- Y2Mn3Te3O18 (R32): r2SCAN+rVV10 (remark: the magnetic order is undecided) site magnetic moment (max.) 2.44 μ_B, volume magnetization μ0M 0.11 T, magnetic energy difference ΔE = E_other − EFM (lowest-energy other order) -3 meV per magnetic atom
- RhVO4 (Cmcm): r2SCAN average volume per atom 12 Å³ per atom
- CuMgHgAlTe4 (I-4): r2SCAN average volume per atom 31 Å³ per atom
- Na6Li2MnO6 (R-3): r2SCAN average volume per atom 11 Å³ per atom
- Ag2HgSnSeS3 (Cm): r2SCAN+rVV10 modulus of rigidity 12 GPa, Young's modulus of elasticity 34 GPa
- Nb2SnB2 (Immm): r2SCAN crystallographic density Dx 7.60 g/cm3, E_hull (compound itself excluded from the hull) 111 meV per atom, cohesion energy 6.27 eV per atom, electronic DOS g(EF) 0.36 per eV per atom
- ZnHfTe (P4/nmm): r2SCAN+rVV10 modulus of rigidity 36 GPa, Young's modulus of elasticity 95 GPa
- CrOF3 (P41), (100) face: r2SCAN+U+rVV10 valence band maximum below the vacuum level 8.9 eV